According to r2SCAN+rVV10 with HSE06 band edges, a Mo3Si (111) contact on Pb3O4 (110) (remark: this method failed a lab check: a barrier's change between two metals on one substrate) has a ΦBn of 0.356 eV and a ΦBp of 1.39 eV. At the r2SCAN+rVV10 with HSE06 band edges level, a PdCoO2 (01-15) contact on GeAsSe (001) (remark: this method failed a lab check: a barrier's change between two metals on one substrate) shows a ΦBn of 1.09 eV and a ΦBp of 1.19 eV. At the r2SCAN+rVV10 level, trigonal CaI2 in P-3m1 shows a calculated density of 4.05 g/cm3, a signed distance to the hull of all other phases (positive above) of -704 meV atom⁻¹ and a cohesive energy per atom of 3.56 eV atom⁻¹. When it is measured, the density is 3956 kg/m³ (298 K) and the cohesive energy is 221.3 kcal/mol, or 3.199 eV per atom. According to r2SCAN with HSE06 band edges, the Cd2SeTe (001)–Nb interface (remark: this method failed a lab check: a barrier's change between two contacts on one III–V crystal; this method failed a lab check: a barrier's change between two nitrides or other such compounds on Si or Ge) has a ΦBn of 0.0207 eV and a ΦBp of 1.08 eV. At the r2SCAN+rVV10 level, Fm-3m MgO(100) on Pnma Ca2Ge(100) shows an ideal work of separation of 0.507 J/m², a smallest cross-interface atomic separation of 2.37 Å and an interfacial dipole shift of -0.545 eV. At the HSE06 with spin–orbit coupling level, Al0.1875Ga0.8125N/In0.125Al0.875N on Al0.1875Ga0.8125N(10−10) shows a barrier height for electrons going from Al0.1875Ga0.8125N to In0.125Al0.875N of 0.316 eV, a calculated energy gap of Al0.1875Ga0.8125N of 3.62 eV and a calculated energy gap of In0.125Al0.875N of 4.25 eV. At the r²SCAN level, Ir2ZnSi in P4/mmm shows a net magnetization of 0.00 μB/atom. At the HSE06 with spin–orbit coupling level, the junction between GaAs1−xPx (x = 0.3125) and AlxGa1−xAs (x = 0.75) (substrate: GaAs(110)) shows a barrier height for electrons going from GaAs0.6875P0.3125 to Al0.75Ga0.25As of 0.124 eV, a barrier height for holes going from GaAs0.6875P0.3125 to Al0.75Ga0.25As of 0.326 eV, a calculated energy gap of GaAs0.6875P0.3125 of 1.50 eV and a calculated energy gap of Al0.75Ga0.25As of 1.95 eV. According to r2SCAN+rVV10, Ru2Si (001) on ScSb (100) has an ideal work of separation of 2.13 J/m², a smallest cross-interface atomic separation of 2.57 Å and a ΔΦ (Ru2Si relative to ScSb) of 0.439 eV. At the r2SCAN+rVV10 level, Na (110) on PtGe2 (110) shows an ideal work of separation of 1.12 J/m², a smallest cross-interface atomic separation of 2.85 Å and a ΔΦ (Na relative to PtGe2) of -1.49 eV. According to a dielectric-dependent hybrid with spin–orbit coupling, β-Al1.5In0.5O3/β-Al0.25In0.5Ga1.25O3 on β-Ga2O3(010) has a barrier height for electrons going from β-Al1.5In0.5O3 to β-Al0.25In0.5Ga1.25O3 of -1.12 eV, a calculated energy gap of β-Al1.5In0.5O3 of 6.08 eV and a calculated energy gap of β-Al0.25In0.5Ga1.25O3 of 4.58 eV. At the r2SCAN+rVV10 with HSE06 band edges level, P21/m Nb2Se3(10-1) on I-42d CdSiAs2(110) (remark: this method failed a lab check: a barrier's change between two metals on one substrate) shows a ΦBn of 0.937 eV and a ΦBp of 0.517 eV. According to r2SCAN+rVV10, Cs2PbCl6 (100) on CaSb2O6 (10-12) has an ideal work of separation of 0.299 J/m², a smallest cross-interface atomic separation of 2.55 Å and an interfacial dipole shift of -1.21 eV. At the r2SCAN+rVV10 with HSE06 band edges level, P-62m SrAs(10-10) on Pnnm RuSb2(010) shows a barrier height for holes going from SrAs to RuSb2 of -0.122 eV and a barrier height for electrons going from RuSb2 to SrAs of -0.0726 eV. At the r2SCAN+rVV10 with HSE06 band edges level, a V2GaC (0001) contact on AlInP2 (100) [zincblende (110)] (remark: this method failed a lab check: a barrier's change between two metals on one substrate) shows a ΦBn of 0.731 eV and a ΦBp of 1.46 eV. According to r2SCAN+rVV10 with HSE06 band edges, R3m Ga3PO7(11-20) on Pn-3m SiC2N4(100) has a barrier height for holes going from Ga3PO7 to SiC2N4 of -2.92 eV and a barrier height for electrons going from SiC2N4 to Ga3PO7 of -3.01 eV. According to r²SCAN, the (010) surface of ZrFe4Si2 in Pnnm has a surface energy per unit area of 2.31 J/m². At the r2SCAN+rVV10 level, Ag (110) on Ag2O (110) (remark: this method failed a lab check: work of separation) shows an ideal work of separation of 1.76 J/m². At the r2SCAN+rVV10 level, Cu (111) on LiNbO3 (11-20) shows a smallest cross-interface atomic separation of 1.94 Å and an interfacial dipole shift of 0.823 eV. According to r2SCAN+rVV10, CaMg2N2 (0001) on Sr3BiN (110) has an ideal work of separation of 0.450 J/m², a smallest cross-interface atomic separation of 2.70 Å and an interfacial dipole shift of 0.285 eV. At the r2SCAN+rVV10 level, Al (111) on V2AlC (0001) shows an ideal work of separation of 4.85 J/m², a smallest cross-interface atomic separation of 2.70 Å and a ΔΦ (Al relative to V2AlC) of -0.694 eV. At the r2SCAN+rVV10 with HSE06 band edges level, P4/nmm LaCuOS(001) on Fm-3m SrSe(100) shows a barrier height for holes going from LaCuOS to SrSe of 0.814 eV and a barrier height for electrons going from SrSe to LaCuOS of 0.731 eV. According to r2SCAN+rVV10 with HSE06 band edges, the MgGeN2 (100)/YN (100) interface has a barrier height for holes going from MgGeN2 to YN of -1.26 eV and a barrier height for electrons going from YN to MgGeN2 of 1.85 eV. According to r²SCAN, the SiGe (001)–Ga interface has an interface energy of 0.692 J/m².